Calculated properties

Compound; Case; Theory; Remark; Result
free-standing (1̄11) slab of monoclinic (P21/c) ZrO₂ with 5 cation layers; under +3% biaxial strain, clean surfaces; r2SCAN+rVV10; this method missed its lab check; "change from the bulk in the spacing between cation layers 1 and 2 (counted from the surface, mean of both faces) 0.2 %; change from the bulk in the spacing between cation layers 2 and 3 (counted from the surface, mean of both faces) -0.2 %"
substrate-free TiO₂ film (tetragonal rutile, P42/mnm) with (100) orientation and 6 layers of cations; under +2% biaxial strain, clean surfaces; r2SCAN+rVV10; this method missed its lab check; "change from the bulk in the spacing between cation layers 1 and 2 (counted from the surface, mean of both faces) -1.1 %; change from the bulk in the spacing between cation layers 2 and 3 (counted from the surface, mean of both faces) 2.0 %; change from the bulk in the spacing between cation layers 3 and 4 (counted from the surface, mean of both faces) -0.5 %"
free-standing (010) slab of monoclinic (P21/c) Hf₀.₅Zr₀.₅O₂ with 6 cation layers; alternating Hf/Zr layers, 1 × (3 O → 2 N) substitution per face per 27 Å² cell; r2SCAN+rVV10; not checked against measurements; "change from the bulk in the spacing between cation layers 1 and 2 (counted from the face with the higher vacuum level) -5.6 %; change from the bulk in the spacing between cation layers 2 and 3 (counted from the face with the higher vacuum level) 0.3 %; change from the bulk in the spacing between cation layers 3 and 4 (counted from the face with the higher vacuum level) -0.1 %; change from the bulk in the spacing between cation layers 4 and 5 (counted from the face with the higher vacuum level) 0.5 %; change from the bulk in the spacing between cation layers 5 and 6 (counted from the face with the higher vacuum level) -17.5 %"
free-standing cubic (P4̄3m) HfO₂(111) slab with 3 cation layers; adsorbates: none, symmetry: constrained; r2SCAN+rVV10; "this method missed its lab check; keeps its phase only while its symmetry is held"; "change from the bulk in the spacing between cation layers 1 and 2 (counted from the face with the higher vacuum level) -1.7 %; change from the bulk in the spacing between cation layers 2 and 3 (counted from the face with the higher vacuum level) -1.7 %"
isolated GeO₂(001) slab of 2 cation planes built from the α-PbO₂-like Pbcn phase; pristine surface, indexed using lattice parameters 4.3, 5.3 and 4.8 Å; r2SCAN+rVV10; "this method missed its lab check; the film left that phase as it relaxed, and what it became depends on the search"; change from the bulk in the spacing between cation layers 1 and 2 (counted from the surface, mean of both faces) -9.0 %